Computed values

| crystal | space group | system | functional | remark | result |
|---|---|---|---|---|---|
| Pb5Se3Te2 | C2/m | -1.6% biaxial strain in the (0001) plane | r2SCAN meta-GGA | - | distance from Te to its farthest first-shell neighbor 3.228 Å; strain perpendicular to the (0001) plane 1.663 % |
| Sb4Se3Te3 | C2/m | at 1.5 GPa | PBE+D3(BJ) | - | distance from Te to its farthest first-shell neighbor 3.065 Å; dilatation ΔV/V -3.443 % |
| monoclinic RuMoSe$_{2}$Te$_{2}$ | P2/m, #10 | at p = 4 GPa | DFT (PBE) | - | distance from Te to its farthest first-shell neighbor 2.850 Å; dilatation ΔV/V -3.736 % |
| monoclinic MoWTe$_{4}$ | P2$_{1}$/m, #11 | -2.4% (001) biaxial strain | rVV10 | - | distance from Te to its farthest first-shell neighbor 2.848 Å; strain perpendicular to the (001) plane 2.764 % |
| orthorhombic WTe$_{2}$ | Pmn2$_{1}$, #31 | -2.4% (001) biaxial strain | r²SCAN+D3(BJ) | - | distance from Te to its farthest first-shell neighbor 2.796 Å; strain perpendicular to the (001) plane 2.059 % |
| Cd2Zn2Se3Te | Pmm2 | - | DFT (PBE) | - | distance from Te to its farthest first-shell neighbor 2.815 Å |
| monoclinic Ge$_{4}$Se$_{3}$Te | Pm, #6 | -1.2% (001) biaxial strain | r²SCAN+rVV10 | - | distance from Te to its farthest first-shell neighbor 2.780 Å; strain perpendicular to the (001) plane 0.717 % |
| monoclinic Zn$_{2}$SeTe | Pm, #6 | -2.25% (001) biaxial strain | r2SCAN meta-GGA | - | distance from Te to its farthest first-shell neighbor 2.620 Å; strain perpendicular to the (001) plane 1.336 % |
| orthorhombic Mn$_{2}$SeTe | C222, #21 | ε_[001] = -1%, uniaxial | DFT (PBEsol) | - | distance from Te to its farthest first-shell neighbor 2.647 Å; mean transverse strain ε$_{trans}$ 0.429 % |
| monoclinic Al$_{4}$Se$_{3}$Te$_{3}$ | P2/m, #10 | +1.5% (001) biaxial strain | PBE+D3(BJ) | - | distance from Te to its farthest first-shell neighbor 2.883 Å; strain perpendicular to the (001) plane -1.691 % |
| Mg2Cd2SeTe3 | Fmm2 | +2.4% biaxial strain in the (001) plane | DFT (PBEsol) | - | distance from Te to its farthest first-shell neighbor 2.833 Å; strain perpendicular to the (001) plane -3.537 % |
| WMo3Te8 | Pmm2 | +0.5% uniaxial strain along [100] | rev-vdW-DF2 | - | distance from Te to its farthest first-shell neighbor 2.739 Å; mean transverse strain ε$_{trans}$ -0.105 % |
| Rb2Pd3Te4 | Fddd | - | DFT (PBE) | - | distance from Te to its farthest first-shell neighbor 2.655 Å |
| SnGe3Te4 | Pm | +1% biaxial strain in the (001) plane | rev-vdW-DF2 | - | distance from Te to its farthest first-shell neighbor 3.362 Å; strain perpendicular to the (001) plane -0.317 % |
| In4TeSeS2 | #6 | (001) in-plane biaxial strain of -0.75% | DFT (PBEsol) | - | distance from Te to its farthest first-shell neighbor 2.882 Å; strain perpendicular to the (001) plane 0.347 % |
| marcasite-type RuTe2 | Pnnm | +2.4% uniaxial strain along [100] | DFT (PBE) | - | distance from Te to its farthest first-shell neighbor 2.967 Å; mean transverse strain ε$_{trans}$ -0.644 % |
| monoclinic Mn$_{2}$Cd$_{4}$Se$_{3}$Te$_{3}$ | Pm, #6 | -3.6% (001) biaxial strain | DFT (PBE) | - | distance from Te to its farthest first-shell neighbor 2.827 Å; strain perpendicular to the (001) plane 3.185 % |
| monoclinic Zn$_{5}$HgTe$_{6}$ | Cm, #8 | -3% (100) biaxial strain | r2SCAN meta-GGA | - | distance from Te to its farthest first-shell neighbor 2.787 Å; strain perpendicular to the (100) plane 1.933 % |
| rhombohedral Mn$_{2}$Te$_{3}$ | R$\bar{3}$c, #167 | +1.6% biaxial strain parallel to (0001), zero out-of-plane strain | DFT (PBEsol) | doubtful | distance from Te to its farthest first-shell neighbor 2.672 Å |
| orthorhombic MnTe | Cmcm, #63 | ε_[010] = +1.2%, uniaxial | DFT (PBEsol) | - | distance from Te to its farthest first-shell neighbor 2.841 Å; mean transverse strain ε$_{trans}$ -0.535 % |
| W4S3Se4Te | Cm | -1.6% uniaxial strain along [010] | r²SCAN+D3(BJ) | - | distance from Te to its farthest first-shell neighbor 2.704 Å; mean transverse strain ε$_{trans}$ 0.281 % |
| monoclinic SnGe$_{2}$Te$_{3}$ | Cm, #8 | -1% (100) biaxial strain | DFT (PBE) | - | distance from Te to its farthest first-shell neighbor 3.435 Å; strain perpendicular to the (100) plane 0.242 % |
| orthorhombic Sr$_{2}$Li$_{2}$CTe | Pmn2$_{1}$, #31 | ε_[100] = -1.6%, uniaxial | DFT (PBEsol) | - | distance from Te to its farthest first-shell neighbor 3.347 Å; mean transverse strain ε$_{trans}$ 0.534 % |
| Zn3CdS2SeTe | Cm | +1.5% biaxial strain in the (001) plane | r2SCAN meta-GGA | - | distance from Te to its farthest first-shell neighbor 2.739 Å; strain perpendicular to the (001) plane -1.295 % |